LaRhPdGa2 (space group P4/nmm) / DFT-r2SCAN / absorption cross section per unit volume of a small sphere in water from 400 to 700 nm 21 μm²/μm³ / absorption cross section per unit volume of a small sphere in water from 700 to 1350 nm 5.0 μm²/μm³
MnP-type PdSi / DFT-r2SCAN / absorption cross section per unit volume of a small sphere in water from 400 to 700 nm 14 μm²/μm³ / absorption cross section per unit volume of a small sphere in water from 700 to 1350 nm 8.3 μm²/μm³
CaPd5Bi2 (space group I4/mmm) / DFT-r2SCAN / absorption cross section per unit volume of a small sphere in water from 400 to 700 nm 19 μm²/μm³ / absorption cross section per unit volume of a small sphere in water from 700 to 1350 nm 4.9 μm²/μm³
BaMgPtAg (space group R3m) / DFT-r2SCAN / absorption cross section per unit volume of a small sphere in water from 400 to 700 nm 24 μm²/μm³ / absorption cross section per unit volume of a small sphere in water from 700 to 1350 nm 7.3 μm²/μm³
Ti3Zn2Ga4 (space group C2/m) / DFT-r2SCAN / absorption cross section per unit volume of a small sphere in water from 400 to 700 nm 11 μm²/μm³ / absorption cross section per unit volume of a small sphere in water from 700 to 1350 nm 5.9 μm²/μm³
Sc4CNS2 (space group P-3m1) / DFT-r2SCAN / absorption cross section per unit volume of a small sphere in water from 400 to 700 nm 12 μm²/μm³ / absorption cross section per unit volume of a small sphere in water from 700 to 1350 nm 9.0 μm²/μm³
Ti2Co3Ni (space group R-3m) / DFT-r2SCAN / absorption cross section per unit volume of a small sphere in water from 400 to 700 nm 11 μm²/μm³ / absorption cross section per unit volume of a small sphere in water from 700 to 1350 nm 3.3 μm²/μm³
RuIr3Si2 (space group Pmc2_1) / DFT-r2SCAN / absorption cross section per unit volume of a small sphere in water from 400 to 700 nm 11 μm²/μm³ / absorption cross section per unit volume of a small sphere in water from 700 to 1350 nm 3.8 μm²/μm³
hcp Cu (space group P6_3/mmc) / DFT-r2SCAN / absorption cross section per unit volume of a small sphere in water from 400 to 700 nm 22 μm²/μm³ / absorption cross section per unit volume of a small sphere in water from 700 to 1350 nm 3.6 μm²/μm³
La3Mg3Ir2Au (space group P-62m) / DFT-r2SCAN / absorption cross section per unit volume of a small sphere in water from 400 to 700 nm 17 μm²/μm³ / absorption cross section per unit volume of a small sphere in water from 700 to 1350 nm 5.3 μm²/μm³
LaNiRhGaSn (space group P4/nmm) / DFT-r2SCAN / absorption cross section per unit volume of a small sphere in water from 400 to 700 nm 20 μm²/μm³ / absorption cross section per unit volume of a small sphere in water from 700 to 1350 nm 6.5 μm²/μm³
Cd2PbAs2 (space group P-3m1) / r2SCAN+rVV10 / absorption cross section per unit volume of a small sphere in water from 400 to 700 nm 8.0 μm²/μm³ / absorption cross section per unit volume of a small sphere in water from 700 to 1350 nm 1.7 μm²/μm³
HfTiSbAs (space group P-3m1) / DFT-r2SCAN / absorption cross section per unit volume of a small sphere in water from 400 to 700 nm 13 μm²/μm³ / absorption cross section per unit volume of a small sphere in water from 700 to 1350 nm 5.9 μm²/μm³
HfAsTe (space group Immm) / DFT-r2SCAN / absorption cross section per unit volume of a small sphere in water from 400 to 700 nm 12 μm²/μm³ / absorption cross section per unit volume of a small sphere in water from 700 to 1350 nm 5.3 μm²/μm³
Nb2Ga3Al3 (space group P-4m2) / DFT-r2SCAN / absorption cross section per unit volume of a small sphere in water from 400 to 700 nm 6.5 μm²/μm³ / absorption cross section per unit volume of a small sphere in water from 700 to 1350 nm 1.8 μm²/μm³
TlRhPaS3 (space group Cmcm) / DFT-r2SCAN / absorption cross section per unit volume of a small sphere in water from 400 to 700 nm 10 μm²/μm³ / absorption cross section per unit volume of a small sphere in water from 700 to 1350 nm 4.7 μm²/μm³
Cs2NaSnSb2 (space group Ibam) / r2SCAN+rVV10 / absorption cross section per unit volume of a small sphere in water from 400 to 700 nm 11 μm²/μm³ / absorption cross section per unit volume of a small sphere in water from 700 to 1350 nm 3.5 μm²/μm³
Mg8Au3Bi2 (space group Cmmm) / DFT-r2SCAN / absorption cross section per unit volume of a small sphere in water from 400 to 700 nm 15 μm²/μm³ / absorption cross section per unit volume of a small sphere in water from 700 to 1350 nm 5.4 μm²/μm³
V3Pd2 (space group I4/mmm) / DFT-r2SCAN / absorption cross section per unit volume of a small sphere in water from 400 to 700 nm 11 μm²/μm³ / absorption cross section per unit volume of a small sphere in water from 700 to 1350 nm 3.4 μm²/μm³
Pd6Au2Sb (space group C2/m) / DFT-r2SCAN / absorption cross section per unit volume of a small sphere in water from 400 to 700 nm 19 μm²/μm³ / absorption cross section per unit volume of a small sphere in water from 700 to 1350 nm 3.8 μm²/μm³
LiPd2Tl (space group I4/mmm) / DFT-r2SCAN / absorption cross section per unit volume of a small sphere in water from 400 to 700 nm 25 μm²/μm³ / absorption cross section per unit volume of a small sphere in water from 700 to 1350 nm 4.2 μm²/μm³
LaScAg2 (space group P4/mmm) / DFT-r2SCAN / absorption cross section per unit volume of a small sphere in water from 400 to 700 nm 25 μm²/μm³ / absorption cross section per unit volume of a small sphere in water from 700 to 1350 nm 7.3 μm²/μm³
Nb7W (space group I4/mmm) / DFT-r2SCAN / absorption cross section per unit volume of a small sphere in water from 400 to 700 nm 12 μm²/μm³ / absorption cross section per unit volume of a small sphere in water from 700 to 1350 nm 4.8 μm²/μm³
La6RhPd5 (space group Immm) / DFT-r2SCAN / absorption cross section per unit volume of a small sphere in water from 400 to 700 nm 18 μm²/μm³ / absorption cross section per unit volume of a small sphere in water from 700 to 1350 nm 8.3 μm²/μm³